Simulation summary

- t-phase ZrO2 (space group P42/nmc) with 12.5 cation% Ti, polar-phase (111) in-plane lattice, ε∥ = -2%, this phase in its lowest-energy epitaxial orientation, single quasirandom Zr28Ti4O64 supercell: r2SCAN+rVV10 (remark: the tetragonal cell is distorted, and is tetragonal only on average) density 5.889 g/cm3, effective frequency of the polar phonons 227 1/cm
- reaction CoF(CO)2(g) → CoF(CO)(g) + CO(g): ωB97M-V//ωB97X-D3(BJ) (remark: not checked against measurements) bond strength (BDE, 0 K) 0.76 eV
- an antiparallel bilayer of WSi2N4 sliding from AbBcBbA BaAcAaB to AbBcBbA CbBaBbC stacking, sites lettered from the bottom, anions in capitals: rev-vdW-DF2 (remark: not checked against measurements) lattice parameter fixed to that of the isolated monolayer 2.909 Å
- gaseous P(OMe)⁻, doublet, anion of: methoxophosphorus: ωB97X-D3(BJ) net atomic charge of phosphorus in the Hirshfeld scheme -0.65 e, Hirshfeld fragment charge of CH3O -0.35 e, Hirshfeld ρs(P) 0.87, methoxido ligand spin population from Hirshfeld analysis 0.13
- Si(111) with one H bonded to every outermost Si atom, etch step (*Si)SiCl3 + HF(g) + H2O(g) → *SiH + H2O(g) + SiCl3F(g) (HF breaking the last Si-Si back bond, with H2O as the proton's relay), in-plane supercell area: 1.15 nm2: RPBE//r2SCAN+rVV10 (remark: r2SCAN+rVV10 missed its lab check on barriers; a higher saddle may lie on the way; the saddle covers only a later part of the step; the saddle covers only part of the step) reverse barrier from the adsorbed products 3.03 eV
- gas-phase reaction BiH2Me → BiH + CH4: transition-state theory on ωB97M-V//PBE0-D3(BJ) (remark: not checked against measurements; the products need a change of spin) log10 k∞ (s⁻¹) at 200 °C -3.5, log10 k∞ (s⁻¹) at 300 °C -0.5, log10 k∞ (s⁻¹) at 400 °C 1.6
- self-supporting (001)-cut sheet of tetragonal anatase (I41/amd) TiO2 made up of 6 layers of cations, (2×2) cell, 6 H2O(ads)/57 Å² on each side: r2SCAN+rVV10 (remark: not checked against measurements; some molecules are loosely bound and turn easily; sensitive to the arrangement of H) mean d(cation–OH) for OH bonded to 2 cations on the face with lower E_vac 2.05 Å, average Bader charge q(OH) at sites with 2 nearest-neighbour cations on the face of lower vacuum level -0.64 e, mean Bader charge of H2O bound to no cations (at the face with the lower vacuum level) -0.01 e, average bond distance d_avg on the lower-vacuum-level face for H2O coordinated by 1 cation 2.13 Å, atoms-in-molecules (AIM) charge averaged over H2O species bonded to 1 cation on the face with the lower-lying vacuum level 0.02 e
- the gas-phase dissociative electron attachment e⁻ + PdI2 → PdI⁻ + I: r2SCAN-D4//ωB97X-D3(BJ) (remark: not checked against measurements) 0 K thermochemical limit for the reaction -0.34 eV
- 2H-MoSe2 (space group P63/mmc), Ru on Mo's site: r2SCAN+rVV10 with HSE06 band edges (remark: a charge may not be stable) most positive thermodynamically stable charge state 2 e
- (101)-oriented α-cristobalite SiO2 with a single-silanol surface concentration of 4.9 × 10¹⁴ cm⁻², F atom (bonded to Al; accepting 2 H bonds from O) of intact adsorbed AlMe2F, adsorption density 0.61 nm⁻²: r2SCAN on r2SCAN+rVV10 geometries Bader charge on F in the ground state -0.87 e, Bader charge on core-ionised F, counting the hole's positive charge -0.04 e, adsorbate Bader electron gain in the core-hole state (overstates charge transfer) 0.10
- gas-phase dissociative ionization e⁻ + IrMe2 → IrMe + CH3⁺ + 2 e⁻: CCSD(T)//ωB97X-D3(BJ) (remark: not checked against measurements) 0 K thermochemical limit for the reaction 12.41 eV
- isolated Ag adatom on the bare GaAs(110) surface, non-reacted adsorption configuration: rev-vdW-DF2 (remark: the same calculation in r2SCAN+rVV10 missed its lab check) energy required to remove the adatom from the surface to vacuum as a free atom 1.62 eV